{"compound": "ZnBaOSe", "space_group": "P3m1", "method": "r2SCAN", "hole mass (in the ab plane) [m_e]": 0.62, "hole mass (along c) [m_e]": 1.9}
{"compound": "Zr5Fe4Ru", "space_group": "P4/mmm", "method": "r2SCAN", "volume [Å³ per atom]": 16.4}
{"compound": "CuCa2TeO6", "space_group": "P2_1/c", "method": "r2SCAN+U", "field gradient Vzz (Ca) [×10²¹ V/m²]": -2.58, "field gradient's asymmetry (Ca)": 0.58, "quadrupole coupling size (Ca) [MHz]": 2.55, "highest NQR line (Ca) [MHz]": 0.527, "field gradient Vzz (Cu) [×10²¹ V/m²]": 22.7, "field gradient's asymmetry (Cu)": 0.03}
{"compound": "Ga2Sm", "space_group": "P6/mmm", "method": "r2SCAN", "interband ε2 (0.5 eV)": 8.6, "interband ε2 (0.75 eV)": 7.4, "interband ε2 (1 eV)": 8.9, "interband ε2 (1.25 eV)": 13, "interband ε2 (1.5 eV)": 19, "interband ε2 (2 eV)": 9.0}
{"compound": "Zn2CuPt", "space_group": "I4/mmm", "method": "r2SCAN", "colour CIELAB (L*)": 85, "colour CIELAB (a*)": 0.00, "colour CIELAB (b*)": 20, "colour CIELAB (C*)": 21}
{"compound": "SnCuTlCl6", "space_group": "P-31c", "method": "r2SCAN+rVV10", "energy of formation [eV per atom]": -1.07}
{"compound": "MnNiSe2", "space_group": "P-4m2", "method": "HSE06", "calculated band gap [eV]": 0.00}
{"compound": "Zn4Au3Ca2Ge", "space_group": "P-4m2", "method": "r2SCAN", "calculated band gap with spin-orbit coupling [eV]": 0.00}